Task: estimate the rev-vdW-DF2 result for the reaction CH2CHCH2O* + O* → CH2CHCHO* + OH* on Ru(0001).
Answer: C-H bond length in the transition state (breaking bond) 1.58 Å, transition-state H–O distance for the bond being formed 1.26 Å, abs(ν_imag) at the TS, rigid slab 1435 cm^-1, net Bader charge on the adsorbate in the activated complex -1.29 e and zero-point vibrational energy correction to the forward reaction barrier -0.17 eV